Simulation summary

intermetallic BaAg5 (P6/mmm, no. 191), single-crystalline, (10-11) top surface, I ∥ [-12-10], specularity parameter p = 0 at all surfaces
functional: r²SCAN + a Boltzmann size-effect model
remark: not checked against measurements; its bulk resistivity comes from a calculation that missed its lab check
square-wire resistivity at 295 K (5 nm wide): 79.0 μΩ cm
square-wire resistivity at 295 K (10 nm wide): 59.5 μΩ cm
square-wire resistivity at 295 K (20 nm wide): 48.8 μΩ cm

scandium germanide (ScGe2) (Cmcm, no. 63), single-crystalline, (111) top surface, I ∥ [10-1], specularity parameter p = 0 at all surfaces
functional: r²SCAN + a Boltzmann size-effect model
remark: not checked against measurements; its bulk resistivity comes from a calculation that missed its lab check
square-wire resistivity at 295 K (5 nm wide): 32.0 μΩ cm
square-wire resistivity at 295 K (10 nm wide): 24.2 μΩ cm
square-wire resistivity at 295 K (20 nm wide): 20.2 μΩ cm

intermetallic AuAl (P2_1/m, no. 11), (101) single crystal, in-plane transport perpendicular to [010], fully diffuse surface scattering (p = 0)
functional: r²SCAN + a Boltzmann size-effect model
remark: not checked against measurements; its bulk resistivity comes from a calculation that missed its lab check
square-wire resistivity at 295 K (5 nm wide): 42.4 μΩ cm
square-wire resistivity at 295 K (10 nm wide): 27.7 μΩ cm
square-wire resistivity at 295 K (20 nm wide): 20.0 μΩ cm

ε-Cu3Sn (Pmmn, no. 59), (100) surface on top, [001] current flow, single-crystal, purely diffuse surfaces, a the shorter of the a and b axes
functional: r²SCAN + a Boltzmann size-effect model
remark: not checked against measurements; its bulk resistivity comes from a calculation that missed its lab check
square-wire resistivity at 295 K (5 nm wide): 26.8 μΩ cm
square-wire resistivity at 295 K (10 nm wide): 17.0 μΩ cm
square-wire resistivity at 295 K (20 nm wide): 11.8 μΩ cm

intermetallic LiPtGa2 (Fm-3m, no. 225), (110) single crystal, in-plane transport perpendicular to [1-10], fully diffuse surface scattering (p = 0)
functional: r²SCAN + a Boltzmann size-effect model
remark: not checked against measurements; its bulk resistivity comes from a calculation that missed its lab check
square-wire resistivity at 295 K (5 nm wide): 31.1 μΩ cm
square-wire resistivity at 295 K (10 nm wide): 21.2 μΩ cm
square-wire resistivity at 295 K (20 nm wide): 15.8 μΩ cm

scandium copper silicide (ScCu2Si2) (I4/mmm, no. 139), monocrystalline, zero surface specularity, mean over crystallographic orientations
functional: RPBE + a Boltzmann size-effect model
remark: not checked against measurements; its bulk resistivity comes from a calculation that missed its lab check
square-wire resistivity at 295 K (5 nm wide): 47.1 μΩ cm
square-wire resistivity at 295 K (10 nm wide): 29.0 μΩ cm
square-wire resistivity at 295 K (20 nm wide): 19.7 μΩ cm
square-wire resistivity at 295 K (50 nm wide): 14.2 μΩ cm

Hf2Si (I4/mcm), (101) top surface, current along [11-1], single crystal with fully diffuse surfaces
functional: r²SCAN + a Boltzmann size-effect model
remark: not checked against measurements; its bulk resistivity comes from a calculation that missed its lab check
square-wire resistivity at 295 K (5 nm wide): 92.2 μΩ cm
square-wire resistivity at 295 K (10 nm wide): 60.5 μΩ cm
square-wire resistivity at 295 K (20 nm wide): 44.2 μΩ cm

fcc Ca (Fm-3m), (110) top surface, current in that plane and perpendicular to [1-10], single crystal with fully diffuse surfaces
functional: r²SCAN + a Boltzmann size-effect model
remark: not checked against measurements
square-wire resistivity at 295 K (5 nm wide): 39.3 μΩ cm
square-wire resistivity at 295 K (10 nm wide): 22.4 μΩ cm
square-wire resistivity at 295 K (20 nm wide): 13.9 μΩ cm